| compound | symmetry | case | functional | elastic strain energy [meV/atom] | mean in-plane normal stress in the tension-positive convention [GPa] |
|---|---|---|---|---|---|
| AlInPSb | Pmm2, no. 25 | +1.5% biaxial strain in the (010) plane, other dimensions held | GGA-PBE | 4.371 | 1.842 |